First-principles data

NH3 adsorbed on Ru(10-15) precovered with 1.2 dmpd per nm², 1.69 nm² cell, dmpd: 2,4-dimethylpentadienyl / rev-vdW-DF2 / shortest bond from adsorbate N to surface Ru 2.19 Å / longest N-H bond length within the adsorbate 1.03 Å